## Ga-Zn-O in the amorphous phase (Ga:Zn at. ratio 2:1), Zn atom (bonded to 4 O at 1.93 to 2.03 Å), undefected host, quenched structure no. 4
r²SCAN with semicore states results
remark: such values missed their lab check; a learned potential made the glass
quadrupole coupling C_Q of ⁶⁷Zn: -15.8 MHz

## amorphous InGaZnO4 bearing 6.9 OH groups per square nanometer, Zr atom (in C12H33N4Zr; bonded to 4 N, and to 2 O of the surface) of reacted Zr(NEtMe)4 (turned into C12H33N4Zr (with H from the slab, on Ga and O)), adsorbed at an areal density of 0.43/nm²
HSE06 ΔSCF on r²SCAN+rVV10 geometries results
remark: its lab check passed, but had no case like this; one small patch, and a learned potential made the glass; the surface is metastable, as it has a lower form; its calibration, in a metal, may not carry over; other products may be lower; less sure for a transition metal in a compound
core-level Zr 3d5/2 binding energy (from the vacuum level of the adsorbate-free surface, calibrated to one measured line): 185.38 eV

## low-k organosilicate glass (SiCOH) with a 1:3 CH3:Si ratio (Si30C10O55H30 supercell), reaction Si-CH3 + H2S → Si-SH + CH4 of one molecule with one Si-CH3 bond, for one 1.84 Å Si–C bond selected for low product energy, attacked Si coordinated by 3 O and 1 C, leaving C by 3 H and 1 Si, at 110°, 111° and 112° to the breaking bond
PBE0-D3(BJ) on r²SCAN+rVV10 geometries results
remark: barely checked against measurements; the glass is a bond-switching model; probably about 0.2 eV too low, to judge by coupled cluster on molecules
transition-state energy (relative to the free gas and the empty glass): 2.24 eV
activation barrier (from the molecule's lowest state beside the bond): 2.72 eV

## bare Al(111), loss peak (mostly the antisymmetric C-H stretch of CH3 bonded to Si) in the infrared difference spectrum (after less before, reacting groups only, field normal to the surface, 20 cm-1 line width) of the step SiMe3* → SiMe2* + Me* (earlier: SiMe3(NMe2) dissociates at its bond to NMe2), 1.1 nm² cell
r²SCAN+rVV10 results
remark: not checked against measurements; the product may have lower forms
infrared intensity lost (per cell, as that of one line of the same height): 19 km/mol